According to PBE, NiCu3 (space group Cmmm) (-1.2% biaxial strain in the (100) plane) has an electronic density of states near the Fermi level (within about 0.2 eV) of 0.526 states/eV per atom, an average band velocity magnitude at E_F of 4.779 10⁵ m/s, an energy relative to the unstrained structure of 3.016 meV atom⁻¹ and a half-trace of the in-plane stress tensor (compression negative) of -3.155 GPa.
According to PBEsol, Mn2PdZn (space group P4/mmm) (-1.2% biaxial strain in the (001) plane) (remark: not the ground state) has an electronic density of states near the Fermi level (within about 0.2 eV) of 0.629 states/eV per atom, an average band velocity magnitude at E_F of 4.118 10⁵ m/s, a spin polarisation of the electronic states near the Fermi level of -41.40 % and a max. atomic spin moment m_s of 3.651 μ_B.
According to PBE, WRu4Ir (space group Amm2, #38) (-1.2% uniaxial strain parallel to [100]) has an electronic density of states near the Fermi level (within about 0.2 eV) of 0.820 states/eV per atom.
At the PBE level, AgCuAl4 (space group P4/mmm, #123) shows an electronic density of states near the Fermi level (within about 0.2 eV) of 0.306 states/eV per atom.
At the LDA level, Fe4N (space group Pm-3m, #221) (remark: doubtful) shows an electronic density of states near the Fermi level (within about 0.2 eV) of 1.126 states/eV per atom and a spin polarisation of the electronic states near the Fermi level of 33.01 %.
At the PBE level, ordered W0.6Mo0.4C (space group Cm, #8) shows an electronic density of states near the Fermi level (within about 0.2 eV) of 0.175 states/eV per atom.
According to AM05, NaCrN2 (space group I-42d, #122) (+1.6% equibiaxial strain in (001), other strain components zero) has an electronic density of states near the Fermi level (within about 0.2 eV) of 0.502 states/eV per atom, a spin polarisation of the electronic states near the Fermi level of 12.46 % and a max. atomic spin moment m_s of 0.800 μ_B.
At the r2SCAN level, Mg2Co3Cu3C2 (space group P-4m2, #115) (lattice parameters set to Mg2Co3Pt3C2 values) shows an electronic density of states near the Fermi level (within about 0.2 eV) of 0.360 states/eV per atom, a spin polarisation of the electronic states near the Fermi level of -66.17 % and a max. atomic spin moment m_s of 1.749 μ_B.
According to PBEsol, Na4AgAlSn2 (space group C2/m, #12) (-1% uniaxial strain parallel to [001]) (remark: doubtful) has an electronic density of states near the Fermi level (within about 0.2 eV) of 0.155 states/eV per atom.
At the PBE level, Ga2NAs (space group P3m1, #156) shows an electronic density of states near the Fermi level (within about 0.2 eV) of 0.145 states/eV per atom.
At the PBEsol level, Zn2SeTe (space group R-3m) shows an electronic density of states near the Fermi level (within about 0.2 eV) of 0.314 states/eV per atom and an average band velocity magnitude at E_F of 6.305 10⁵ m/s.
At the PBEsol level, In4PAsSb2 (space group R3m) (remark: doubtful) shows an electronic density of states near the Fermi level (within about 0.2 eV) of 0.045 states/eV per atom.